Compound & Case & Functional & Remark & Result \\
\hline
amorphous InGaZnO4 (cooled at 3 K/ps) & Zn atom (neighbours O at 1.96, 2.00, 2.06 and 2.22 Å; H at 1.74 Å; nearest metal In at 2.86 Å; 1.74 Å from the defect) at an O vacancy holding one H (charge -1; as H on metal; the missing O was bonded to 2 Ga and 1 Zn; nearest metals Zn at 1.4 Å, Ga at 1.4 Å, Ga at 2.0 Å, Zn at 3.4 Å and Zn at 3.7 Å) & HSE06 ΔSCF on r2SCAN geometries & not checked against measurements; a learned potential made the glass; it may ionize in a larger cell; metals trap two of the electrons, and in HSE06 such forms are almost never as stable as charge +1; without the cell's charged background, about 0.2 eV higher per unit of positive charge & ΔBE(Zn 2p) relative to the Zn mean in the defect-free film -0.49 eV \\
gaseous TiCl3(OH) & name: trichloro(hydroxo)titanium & ωB97M-V without VV10//ωB97X-D3(BJ) & - & dipole moment 2.50 D \\